Simulation summary

Compound	Space group	Functional	Result
orthorhombic EuAlB₃O₇	Cmme	r²SCAN	B 2p orbital occupancy per atom 0.9; barycentre of the filled part of the B 2p band referenced to the valence band edge E_v -10.06 eV; O 2p orbital occupancy per atom 4.4; barycentre of the filled part of the O 2p band referenced to the valence band edge E_v -7.85 eV
tetragonal RaAtF	P4/nmm	r2SCAN+rVV10	valence-band hole effective mass within the ab plane 1.1 m₀; c-axis hole mass m_h,c 29 m₀
orthorhombic Mg-Pt-Ga compound MgPtGa₄	Cmcm	r²SCAN	bulk modulus B 86 GPa
L21 Pd₂HfAl	-	r²SCAN	CIELAB lightness L* 66; redness (a*) 12; CIE b* -2; colour coordinate C* (CIELAB) 12
monoclinic Ti₆OS₂	C2/m	r²SCAN	electric field gradient V_zz at O 2.24 ×10²¹ V/m²; asymmetry parameter η of the O EFG tensor 0.52; O quadrupolar coupling constant C_Q (absolute value) 1.38 MHz; maximum oxygen nuclear quadrupole resonance (NQR) frequency 0.396 MHz; electric field gradient V_zz at S -2.35 ×10²¹ V/m²; asymmetry parameter η of the S EFG tensor 0.22
TiVCAs	P-6m2	r²SCAN	interband ε_2 at 3 eV 13; interband ε_2 at 5 eV 12
Ni(IO3)2·2H2O	Pbca	r2SCAN+rVV10	electric field gradient V_zz at Ni -1.20 ×10²¹ V/m²; asymmetry parameter η of the Ni EFG tensor 0.47; Ni quadrupolar coupling constant C_Q (absolute value) 4.69 MHz; maximum nickel nuclear quadrupole resonance (NQR) frequency 2.43 MHz; electric field gradient V_zz at I -52.7 ×10²¹ V/m²; asymmetry parameter η of the I EFG tensor 0.05
rhombohedral thallium yttrium bismuth selenide Tl₄Y₃BiSe₈	R-3m	r2SCAN+rVV10	energy above hull (E_hull) 3 meV/atom; energy of cohesion 4.24 eV/atom; mass per unit volume 6.93 g/cm3; formation enthalpy with spin-orbit coupling -1.273 eV/atom